KZnPO4 (Pna21); r²SCAN; average net Bader charge per K atom: 0.89 e; average net Bader charge per Zn atom: 1.39 e; average net Bader charge per P atom: 3.88 e; average net Bader charge per O atom: -1.54 e
Ba3SbP (Cmmm); r2SCAN+rVV10; average net Bader charge per Ba atom: 1.27 e; average net Bader charge per Sb atom: -1.87 e; average net Bader charge per P atom: -1.92 e
ScHf3Co2 (Pmc21); r²SCAN; average net Bader charge per Sc atom: 1.40 e; average net Bader charge per Hf atom: 1.05 e; average net Bader charge per Co atom: -2.28 e
NdPd2As2 (I4/mmm); r²SCAN; average net Bader charge per Nd atom: 1.64 e; average net Bader charge per Pd atom: -0.36 e; average net Bader charge per As atom: -0.47 e
ZrIn2 (Pnma); r²SCAN; average net Bader charge per Zr atom: 1.07 e; average net Bader charge per In atom: -0.54 e
MnNi4 (Immm); r²SCAN; average net Bader charge per Mn atom: 0.60 e; average net Bader charge per Ni atom: -0.15 e
Ag7As (Fm-3m); r²SCAN; average net Bader charge per Ag atom: 0.03 e; average net Bader charge per As atom: -0.24 e
Ag2AuIn (F-43m); r²SCAN; average net Bader charge per Ag atom: 0.00 e; average net Bader charge per Au atom: -0.65 e; average net Bader charge per In atom: 0.64 e
Pr5Sn3 (P63/mcm); r²SCAN; average net Bader charge per Pr atom: 1.17 e; average net Bader charge per Sn atom: -1.92 e
Nd2Re3Si5 (P4/mnc); r²SCAN; average net Bader charge per Nd atom: 1.50 e; average net Bader charge per Re atom: -0.76 e; average net Bader charge per Si atom: -0.14 e
La2MgIn5 (I4/mmm); r²SCAN; average net Bader charge per La atom: 1.15 e; average net Bader charge per Mg atom: 1.07 e; average net Bader charge per In atom: -0.67 e
BaBiO(AsO4) (C2/m); r²SCAN; average net Bader charge per Ba atom: 1.64 e; average net Bader charge per Bi atom: 1.96 e; average net Bader charge per As atom: 2.78 e; average net Bader charge per O atom: -1.28 e
Sr4CmTi5O15 (C2/m); r2SCAN+U; average net Bader charge per Sr atom: 1.63 e; average Bader charge of Cm: 2.15 e; average net Bader charge per Ti atom: 2.32 e; average net Bader charge per O atom: -1.35 e
Ti4W2C3S3 (C2/c); r²SCAN; average net Bader charge per Ti atom: 1.62 e; average net Bader charge per W atom: 1.38 e; average net Bader charge per C atom: -1.86 e; average net Bader charge per S atom: -1.23 e
BaRuIrSi2 (I-4m2); r²SCAN; average net Bader charge per Ba atom: 1.30 e; average net Bader charge per Ru atom: -0.87 e; average net Bader charge per Ir atom: -1.71 e; average net Bader charge per Si atom: 0.64 e
AgMgIrF6 (P-31c); r²SCAN; average net Bader charge per Ag atom: 0.85 e; average net Bader charge per Mg atom: 1.79 e; average net Bader charge per Ir atom: 1.70 e; average net Bader charge per F atom: -0.72 e
Ca2MnTe3 (Cmcm); r2SCAN+rVV10; average net Bader charge per Ca atom: 1.48 e; average net Bader charge per Mn atom: 0.84 e; average net Bader charge per Te atom: -1.27 e
Ti2CoAl (I4/mmm); r²SCAN; average net Bader charge per Ti atom: 0.71 e; average net Bader charge per Co atom: -1.76 e; average net Bader charge per Al atom: 0.34 e
V5W2Cr2 (P-1); r²SCAN; average net Bader charge per V atom: 0.38 e; average net Bader charge per W atom: -0.76 e; average net Bader charge per Cr atom: -0.18 e
HfRhP (Pnma); r²SCAN; average net Bader charge per Hf atom: 1.73 e; average net Bader charge per Rh atom: -0.64 e; average net Bader charge per P atom: -1.09 e
Hf2NbC3 (Pnma); r²SCAN; average net Bader charge per Hf atom: 2.05 e; average net Bader charge per Nb atom: 1.88 e; average net Bader charge per C atom: -1.99 e
Zr3Au2Al4 (C2/m); r²SCAN; average net Bader charge per Zr atom: 1.34 e; average net Bader charge per Au atom: -2.71 e; average net Bader charge per Al atom: 0.35 e
CsRb2IrBr6 (Pmmn); r2SCAN+rVV10; average net Bader charge per Cs atom: 0.85 e; average net Bader charge per Rb atom: 0.86 e; average net Bader charge per Ir atom: 0.72 e; average net Bader charge per Br atom: -0.55 e
FrRbTl2Cl8 (I-4); r2SCAN+rVV10; average net Bader charge per Fr atom: 0.89 e; average net Bader charge per Rb atom: 0.88 e; average net Bader charge per Tl atom: 1.36 e; average net Bader charge per Cl atom: -0.56 e
La6CoSn2S14 (P3); r²SCAN; average net Bader charge per La atom: 1.96 e; average net Bader charge per Co atom: 0.97 e; average net Bader charge per Sn atom: 1.60 e; average net Bader charge per S atom: -1.14 e
Ir4CuB3 (Pmmm); r²SCAN; average net Bader charge per Ir atom: -0.30 e; average net Bader charge per Cu atom: 0.33 e; average net Bader charge per B atom: 0.29 e
NiPtCu6 (P4/mmm); r²SCAN; average net Bader charge per Ni atom: -0.06 e; average net Bader charge per Pt atom: -0.69 e; average net Bader charge per Cu atom: 0.13 e
Ba2ZnGa5 (Cmcm); r²SCAN; average net Bader charge per Ba atom: 1.22 e; average net Bader charge per Zn atom: -0.39 e; average net Bader charge per Ga atom: -0.41 e
Y4NiCu3 (Pmm2); r²SCAN; average net Bader charge per Y atom: 1.49 e; average net Bader charge per Ni atom: -1.60 e; average net Bader charge per Cu atom: -1.46 e
La4RuPt (C2/c); r²SCAN; average net Bader charge per La atom: 1.10 e; average net Bader charge per Ru atom: -2.13 e; average net Bader charge per Pt atom: -2.27 e
Ni2RhSe4 (P-1); r²SCAN; average net Bader charge per Ni atom: 0.44 e; average net Bader charge per Rh atom: 0.29 e; average net Bader charge per Se atom: -0.30 e
AgCuPtF6 (P42nm); r2SCAN+U; average net Bader charge per Ag atom: 0.87 e; average net Bader charge per Cu atom: 0.98 e; average net Bader charge per Pt atom: 1.92 e; average net Bader charge per F atom: -0.63 e